DFT results

Task: estimate the N12 result for HfSn2O6 (hafnium tin oxide) (space group P-31m, No. 162) (+1.2% uniaxial strain parallel to [0001]).
Answer: E_strain 0.757 meV atom⁻¹ and stress along the uniaxial loading direction (positive for tension) 1.933 GPa

Task: estimate the PBEsol+D3 result for ordered InP0.75As0.25 (space group P3m1, No. 156) (+0.8% uniaxial strain parallel to [0001]).
Answer: E_strain 0.596 meV atom⁻¹ and stress along the uniaxial loading direction (positive for tension) 0.913 GPa